First-principles data

When InP (F-43m) with C on 3.7% of the P sites (7.3×10²⁰ cm⁻³) (periodic array of neutral dopants, at the undoped r2SCAN+rVV10 lattice) is calculated with r2SCAN (remark: the same calculation in HSE06 missed its lab check), the change from spin-orbit coupling in the optical effective mass (undoped host with as many holes in rigid bands) is 7 %.
When Ti single atom on freestanding 1H-MoS$_2$ (monolayer) with a 21.8° tilt grain boundary of 5-7 dislocation cores and S-S bonds (adsorbed state, relaxed) is calculated with r2SCAN+rVV10, the Bader charge of Ti is 1.52 e, the Hirshfeld moment of Ti is 0.13 μB, the net spin moment is 2 μB, the shortest Ti-S distance is 2.39 Å and the shortest Ti-Mo distance is 2.66 Å.
When the reaction Ru(CH3)Cp(CO)* → RuCp(CO)* + CH3* on Ru(0001) is calculated with rev-vdW-DF2 (remark: this method puts whole depositions too far uphill), the reaction energy (each species adsorbed separately) is -0.79 eV.
When an isolated neutral Ne–Sr atom pair (lowest-lying state found, measured from the free-atom dissociation limit) is calculated with scalar-relativistic LDA (remark: not checked against measurements), the interaction energy (1.8 Å apart) is 2.619 eV, the interaction energy (2 Å apart) is 1.096 eV, the interaction energy (2.2 Å apart) is 0.478 eV, the interaction energy (2.4 Å apart) is 0.229 eV, the interaction energy (2.6 Å apart) is 0.120 eV and the interaction energy (2.8 Å apart) is 0.062 eV.
When the gas-phase reaction Li(dmamp) → Li + dmamp (dmamp: 1-dimethylamino-2-methyl-2-propoxo) is calculated with CCSD(T)//PBE0-D3(BJ) (remark: not checked against measurements; the program warned about an electronic state), the bond dissociation enthalpy at 298 K is 429.2 kJ/mol.
When an isolated neutral Kr–I atom pair (lowest-lying state found, measured from the free-atom dissociation limit) is calculated with scalar-relativistic ωB97M-V (remark: not checked against measurements), the interaction energy (1.3 Å apart) is 82.55 eV, the interaction energy (1.4 Å apart) is 58.00 eV, the interaction energy (1.5 Å apart) is 40.98 eV, the interaction energy (1.6 Å apart) is 29.25 eV, the interaction energy (1.8 Å apart) is 15.37 eV and the interaction energy (2 Å apart) is 8.051 eV.
When the reaction OH* + aniline → NHPh* + H2O (surface group's replacement) on hydroxylated m-ZrO$_2$($\bar{1}$11) with 4.5 bridging OH groups per nm² (1.33 nm² slab cell) is calculated with transition-state theory on HSE06-D3(BJ)//r2SCAN+rVV10 (remark: not checked against measurements; the barrier may be largely the molecule's release from another site; the product isn't quite the equation's; the products lie above the transition state), the log10 of the rate constant of crossing the barrier in s⁻¹ (from the adsorbed state, 100 °C) is 11.6, the log10 of the rate constant of crossing the barrier in s⁻¹ (from the adsorbed state, 200 °C) is 11.8, the log10 of the rate constant of crossing the barrier in s⁻¹ (from the adsorbed state, 300 °C) is 11.9 and the log10 of the rate constant of crossing the barrier in s⁻¹ (from the adsorbed state, 400 °C) is 12.0.
When Se on the C site (Se$_\text{C}$) in 3C-silicon carbide (F$\bar{4}$3m, No. 216) (1E20 defects/cc, defect charge +2, free-carrier scattering off) is calculated with HSE06 (partly with r2SCAN force constants) + T-matrix and Boltzmann transport (remark: the same calculation in r2SCAN missed its lab check on dopants that give free carriers; may not be converged in the phonon mesh), the lattice thermal conductivity at 300 K (with only the defect's mass change) is 236 W/(m K).